Crystal; Case; Method; Remark; Size of the quadrupole coupling C_Q of ²H (mean over the 3 sites where it's bonded to 2 Zn) [MHz]
a-InGaZnO4 (cooling rate 270 K/ps); H on metal at interstitial H (charge -1); HSE06 on r2SCAN geometries; "such values missed their lab check, which had only other elements; a learned potential made the glass; some sites aren't minima in HSE06; some sites include a lasting rearrangement of the glass; most sites probably have a lower form"; 0.052